Computed values

ordered Hg0.5Zn0.5Se0.125S0.125Te0.75 [P1] by N12 → energy of mixing from Hg2Zn2STe3 and Hg2Zn2SeTe3 in the Cm structure 0.057 meV/atom